{"compound": "clean amorphous InGaZnO4 surface", "system": "surface Zn atom (bonded to 3 O, and to N of the adsorbate; 1.5 Å below the adsorbate-free surface's top heavy atom) beside intact adsorbed HfCp(NMe2)3, surface coverage 0.86 nm⁻²", "method": "r²SCAN ΔSCF on r²SCAN+rVV10 geometries", "remark": "its lab check passed, but had no case like this; one small patch, and a learned potential made the glass; its calibration, in a metal, may not carry over", "Zn 2p3/2 core-level binding energy (CLBE, from the surface's pre-adsorption vacuum level, aligned to one measured peak) [eV]": 1027.15}
{"compound": "(0001) face of wurtzite-structure ZnO after hydroxylation, carrying 5.6 OH bridges per nm²", "system": "surface Zn atom (bonded to 3 O; 1.5 Å below the adsorbate-free surface's top heavy atom) beside reacted AlMe2Cl (split into C2H6Al (on O) and Cl (on Zn)), surface coverage 0.92 nm⁻²", "method": "HSE06 ΔSCF on r²SCAN+rVV10 geometries", "remark": "its lab check passed, but had no case like this; the slab has an unscreened polarization field; the slab's own field lowers the top's lines by roughly 0.2 eV against the substrate's; its calibration, in a metal, may not carry over; other products may be lower", "Zn 2p3/2 core-level binding energy (CLBE, from the surface's pre-adsorption vacuum level, aligned to one measured peak) [eV]": 1024.89}